First-principles data

We ran HSE06 on NaInTe<sub>2</sub> in #140 (structure from r2SCAN with the rVV10 vdW correction) and found that its calculated least direct gap is 1.53 eV.